[vdW-DF2] RhPd3 (Pm-3m), in the Pd3Ag lattice: density of states within about 0.2 eV of the Fermi level = 2.459 states/eV per atom
[HSE06 hybrid DFT] ScP (P63/mmc): density of states within about 0.2 eV of the Fermi level = 0.081 states/eV per atom
[revTPSS] NiCuP (P4/nmm): density of states within about 0.2 eV of the Fermi level = 0.628 states/eV per atom
[r2SCAN+rVV10] Ni4CdSc (F-43m), in the ScMnNi4 lattice: density of states within about 0.2 eV of the Fermi level = 0.590 states/eV per atom
[optB88-vdW] CaTi2Ir2 (I4/mmm): density of states within about 0.2 eV of the Fermi level = 0.844 states/eV per atom
[mTASK] Nb2SnSe6 (P-3m1): density of states within about 0.2 eV of the Fermi level = 0.464 states/eV per atom
[DFT-LDA] SiGe (P63/mmc): density of states within about 0.2 eV of the Fermi level = 0.369 states/eV per atom, mean Fermi velocity = 11.09 10⁵ m/s
[HSE06 hybrid DFT] Al4Pd5Mg (P4/mmm): density of states within about 0.2 eV of the Fermi level = 0.296 states/eV per atom
[BLYP] AlCuMo2 (I4/mmm): density of states within about 0.2 eV of the Fermi level = 0.573 states/eV per atom, mean Fermi velocity = 5.130 10⁵ m/s
[r2SCAN+SOC] BaMgPd2Zn2 (P-3m1), +0.5% biaxial strain in the (11-20) plane: density of states within about 0.2 eV of the Fermi level = 0.409 states/eV per atom, energy relative to the unstrained cell = 0.203 meV/atom, mean in-plane stress, positive in tension = 0.350 GPa
[DFT (PBEsol)] ZrWIr6 (P4/mmm), on the lattice of TaWIr6: density of states within about 0.2 eV of the Fermi level = 0.372 states/eV per atom
[LDA+SOC] Ti2Ir (I4/mmm): density of states within about 0.2 eV of the Fermi level = 0.447 states/eV per atom, mean Fermi velocity = 4.327 10⁵ m/s
[HSE06 hybrid DFT] Cu7Rh (P4/mmm): density of states within about 0.2 eV of the Fermi level = 0.299 states/eV per atom
[HSE06 hybrid DFT] Pd2CuAs (Fm-3m): density of states within about 0.2 eV of the Fermi level = 0.300 states/eV per atom, mean Fermi velocity = 8.801 10⁵ m/s
[revTPSS] Mo5Nb3 (Im-3m): density of states within about 0.2 eV of the Fermi level = 0.508 states/eV per atom
[r2SCAN meta-GGA] RbMoSeO6 (P312) (remark: doubtful: a missing or small moment may come from starting with too little spin, or none): density of states within about 0.2 eV of the Fermi level = 0.190 states/eV per atom